Within rev-vdW-DF2, the point defect Sb_Se (site 1 of 3) in TaW3S2Se6 in P-6m2, no. 187 (1 in 18) (remark: doubtful: it includes the strain energy of another functional's geometry) is found to have a substitution energy of 1.92 eV.

Within r²SCAN, Te substituting for In in YInO3 in P63cm (1 in 6) (remark: doubtful) is found to have a substitution energy of 3.97 eV.

Within optPBE-vdW, Al substituting for Pt (next to 8 Pt and 4 Zn) in Pt5Pd2Zn in I4/mmm (1 in 25) is found to have a substitution energy of -2.18 eV.

The point defect Sr_Ba in Ba2Ti5O9 in P4/mmm, no. 123 (1 in 4) was studied in r²SCAN, where its substitution energy equals -0.08 eV.